Computed values

According to DFT (r2SCAN), the (100) facet of FeMn<sub>3</sub> (Pmmm, #47) has a surface energy of 1.79 J/m2.
According to DFT (r2SCAN), the (103) facet of Zn<sub>3</sub>MgSe<sub>4</sub> (I-42m, #121) has a surface energy of 0.57 J/m2.
According to r2SCAN+D4, the (20-1) facet of TiSe<sub>5</sub> (P2<sub>1</sub>/m, #11) has a surface energy of 0.15 J/m2.
At the DFT (r2SCAN) level, the (100) surface of SnWO4 (I41/a) shows a surface energy of 0.21 J/m2.
According to DFT (r2SCAN), the (110) facet of Ir has a surface energy of 3.10 J/m2.
According to r2SCAN+U, the (101) facet of NiK<sub>2</sub>O<sub>3</sub> (Cmcm, #63) (spin-unpolarized) has a surface energy of 0.90 J/m2.
At the DFT (r2SCAN) level, the (10-11) facet of NiSrH<sub>3</sub> (P6<sub>3</sub>/mmc, #194) (spin-unpolarized) shows a surface energy of 0.82 J/m2.
At the r2SCAN+rVV10 level, the (110) facet of NbO<sub>2</sub> (I4<sub>1</sub>/a, #88) shows a surface energy of 1.28 J/m2.
According to DFT (r2SCAN), the (011) facet of SrGe<sub>7</sub>N<sub>10</sub> (Pc, #7) (remark: may be polar) has a surface energy of 1.53 J/m2.
At the DFT (r2SCAN) level, the (010) surface of Co5CdIn10 (Pm) shows a surface energy of 0.82 J/m2.
At the DFT (r2SCAN) level, the (0001) surface of La4YbSi3O13 (P63) shows a surface energy of 0.95 J/m2.
At the r2SCAN+rVV10 level, the (111) facet of NiHfGe (F-43m, #216) (spin-unpolarized) shows a surface energy of 2.40 J/m2.
According to DFT (r2SCAN), the (0001) facet of Nb<sub>3</sub>GdO<sub>6</sub> (P6<sub>3</sub>22, #182) (remark: may be polar) has a surface energy of 2.01 J/m2.
At the DFT (PBEsol) level, the (103) facet of Rh<sub>2</sub>Zr<sub>2</sub>GeTe (P-4m2, #115) (remark: may be polar) shows a surface energy of 1.82 J/m2.
At the DFT (r2SCAN) level, the (112) facet of Ni<sub>2</sub>LaB<sub>2</sub>C (I4/mmm, #139) (spin-unpolarized) shows a surface energy of 1.31 J/m2.
According to DFT (PBEsol), the (01-11) facet of LaBa<sub>2</sub>As<sub>2</sub>Cl (P-3m1, #164) has a surface energy of 0.53 J/m2.
At the DFT (r2SCAN) level, the (311) surface of Mg6GeO8 (Fm-3m) (remark: may be polar) shows a surface energy of 2.16 J/m2.
At the DFT (r2SCAN) level, the (101) facet of YLiH<sub>4</sub> (I4<sub>1</sub>/a, #88) shows a surface energy of 0.65 J/m2.
According to DFT (r2SCAN), the (001) surface of Ge3P5 (C2/m) has a surface energy of 0.03 J/m2.
According to DFT (r2SCAN), the (001) facet of RhAlBeSe<sub>4</sub> (Imma, #74) has a surface energy of 0.62 J/m2.
According to r2SCAN+rVV10, the (102) surface of CdZnS2 (I-42d) has a surface energy of 0.62 J/m2.
According to DFT (r2SCAN), the (01-12) facet of TiAl<sub>2</sub>CaN<sub>4</sub> (R-3m, #166) (remark: may be polar) has a surface energy of 2.63 J/m2.
At the DFT (r2SCAN) level, the (112) surface of Cu2ZnTiS4 (I-4) shows a surface energy of 0.60 J/m2.
At the DFT (PBEsol) level, the (310) facet of SnSc<sub>3</sub>N (Pm-3m, #221) shows a surface energy of 1.58 J/m2.